Simulation summary

crystal; case; functional; remark; result
gas-phase reaction PH2(NHMe) → PH3 + HN=CH2; -; r2SCAN-D4//PBE0-D3(BJ); not checked against measurements; reaction enthalpy at 298 K 95.0 kJ/mol
the gas-phase reaction SiH3(NiPr2) + NH3 → SiH3(NH2) + HNiPr2; -; ωB97M(2)//PBE0-D3(BJ); not checked against measurements; reaction enthalpy at 298 K -6.5 kJ/mol
gas-phase reaction Ta(iPr)Cl4 → TaHCl4 + propene; -; ωB97M-V//PBE0-D3(BJ); not checked against measurements; "reaction enthalpy at 298 K 107.3 kJ/mol; reaction Gibbs energy, Δ_rG, at T = 298 K and p = 1 bar 58 kJ/mol; reaction Gibbs energy, Δ_rG, at T = 500 K and p = 1 bar 23 kJ/mol; reaction Gibbs energy, Δ_rG, at T = 700 K and p = 1 bar -12 kJ/mol"
gas-phase reaction AlHCl2 → AlCl + HCl; -; CCSD(T)//PBE0-D3(BJ); the same calculation in ωB97M-V missed its lab check; reaction enthalpy at 298 K 211.9 kJ/mol
gas-phase reaction Ru(CH2CHCHCH2)(PhEt) → Ru(CH2CHCHCH2) + PhEt; PhEt: ethylbenzene; rev-vdW-DF2//PBE0-D3(BJ); not checked against measurements; reaction enthalpy at 298 K 308.5 kJ/mol
gas-phase silylation InCp + SiH4 → In(SiH3) + CpH; -; PW6B95-D3(BJ)//ωB97X-D3(BJ); not checked against measurements; enthalpy of reaction at 298 K 157.4 kJ/mol
the gas-phase oxidative addition Pt(PF3)3 + H2 → PtH2(PF3)3; -; r2SCAN-D4//ωB97X-D3(BJ); "the same calculation in ωB97M-V missed its lab check on transition metals' reaction enthalpies; the path may end in a higher isomer of the product"; enthalpy of reaction at 298 K -20.7 kJ/mol
the gas-phase oxidative addition Co(CO)3 + H2 → CoH2(CO)3; -; ωB97M-V//ωB97X-D3(BJ); "this method missed its lab check on transition metals' reaction enthalpies; a species has a lower, rearranged form; the path may end in a higher isomer of the product"; "enthalpy of reaction at 298 K 7.3 kJ/mol; reaction Gibbs energy Δ_rG at 100 °C and 1 bar 50.0 kJ/mol; reaction Gibbs energy Δ_rG at 200 °C and 1 bar 61.6 kJ/mol; reaction Gibbs energy Δ_rG at 300 °C and 1 bar 73.3 kJ/mol; reaction Gibbs energy Δ_rG at 400 °C and 1 bar 84.9 kJ/mol"
SiBr4 + SiH4 → SiH3SiBr3 + HBr (silylation, gas phase); -; ωB97M-V//ωB97X-D3(BJ); not checked against measurements; "enthalpy of reaction at 298 K 77.1 kJ/mol; reaction Gibbs energy Δ_rG at 100 °C and 1 bar 68.7 kJ/mol; reaction Gibbs energy Δ_rG at 200 °C and 1 bar 66.5 kJ/mol; reaction Gibbs energy Δ_rG at 300 °C and 1 bar 64.1 kJ/mol; reaction Gibbs energy Δ_rG at 400 °C and 1 bar 61.7 kJ/mol"
gas-phase proton-transfer reaction SiF4 + HCOOH → SiF3OCHO + HF; -; PW6B95-D3(BJ)//ωB97X-D3(BJ); -; enthalpy of reaction at 298 K 56.6 kJ/mol
the gas-phase reaction Al(dmap)(CH3)2 → Al(CH3N(CH3)CHCH(CH3)O)(CH3) + CH4; dmap: 1-dimethylamino-2-propoxide; optB88-vdW//PBE0-D3(BJ); not checked against measurements; reaction enthalpy at 298 K 151.9 kJ/mol
gas-phase reaction Si(CH3)3(OCH3) + cyclo[NHSiH2NHSiH2] → Si(CH3)3(cyclo[NSiH2NHSiH2]) + CH3OH; "second reactant: a molecular model of a silazane ring of two Si; surface modeled: silicon nitride"; PW6B95-D3(BJ)//ωB97X-D3(BJ); "not checked against measurements; a structure keeps a stray imaginary mode"; enthalpy of reaction at 298 K 21.4 kJ/mol